At the r²SCAN level, BaCoAsO$_6$ (space group P312) shows an electron effective mass of 2.20 electron masses. At the r²SCAN level, LiScTe$_2$ (space group P$\bar{3}$m1) shows an electron effective mass of 0.58 electron masses. According to GGA-PBEsol, BaSrTiS$_4$ (space group P2$_1$/m) has an electron effective mass of 1.03 electron masses. At the GGA-PBEsol level, KAlSnO$_4$ (space group I$\bar{4}$) shows an electron effective mass of 0.50 electron masses. At the GGA-PBEsol level, ScIn$_2$AlN$_4$ (space group Pmm2) shows an electron effective mass of 0.16 electron masses. According to HSE, NaLaOsH6 (space group F-43m) has an electron effective mass of 0.74 electron masses. According to LDA, AuSbO$_4$ (space group I$\bar{4}$) has an electron effective mass of 0.46 electron masses. At the rev-vdW-DF2 level, Li2SiSSe2 (space group Imm2) shows an electron effective mass of 0.45 electron masses. According to GLLB-SC, Sr$_2$MgS$_3$ (space group P$\bar{3}$m1) has an electron effective mass of 0.47 electron masses. At the WC level, Rb5KO2Te (space group P4/mmm) shows an electron effective mass of 0.36 electron masses. At the r²SCAN level, Cd$_3$In$_3$P$_3$SeS$_2$ (space group Cm) shows an electron effective mass of 0.09 electron masses. According to r²SCAN, LaThN$_2$I (space group P2$_1$/m) (remark: doubtful) has an electron effective mass of 0.91 electron masses. According to r²SCAN, Tl$_2$SCl$_6$ (space group Immm) (remark: doubtful) has an electron effective mass of 0.56 electron masses. At the SCAN+rVV10 level, Ga$_3$AlAs$_2$Sb$_2$ (space group Pmm2) (remark: doubtful: the gap is so narrow that the bands may be inverted) shows an electron effective mass of 0.12 electron masses. According to HSE, Ag$_4$Ge$_2$Te$_5$S (space group Cm) has an electron effective mass of 0.12 electron masses. At the PBEsol+U level, MgNb$_2$O$_6$ (space group Amm2) (remark: doubtful) shows an electron effective mass of 1.67 electron masses. At the r²SCAN level, CsCdZn$_3$As$_3$ (space group Pmm2) (remark: doubtful: the gap is so narrow that the bands may be inverted) shows an electron effective mass of 0.22 electron masses. According to GGA-PBEsol, GeSn$_2$SiO$_8$ (space group Cmm2) has an electron effective mass of 0.23 electron masses. At the GGA-PBEsol level, RbKAuAs (space group P21/m) shows an electron effective mass of 0.29 electron masses. According to GGA-PBEsol, K$_4$Na$_2$AsP (space group P$\bar{6}$m2) has an electron effective mass of 0.11 electron masses. At the rSCAN level, Ga$_3$Al$_3$P$_5$As (space group P3m1) shows an electron effective mass of 0.32 electron masses. At the GLLB-SC level, Ti$_2$Si$_3$C$_5$ (space group P3m1) (remark: doubtful) shows an electron effective mass of 0.99 electron masses. According to r²SCAN, GaAl$_4$P$_2$As$_3$ (space group I$\bar{4}$m2) (remark: doubtful) has an electron effective mass of 0.33 electron masses. According to LDA, ordered AlP$_{0.75}$As$_{0.25}$ (space group P$\bar{4}$m2) has an electron effective mass of 0.31 electron masses.